HfSn₂O₆ (P3̄1m), ε_[0001] = +1.2%, uniaxial by LC-ωPBE → volume 12 Å³/atom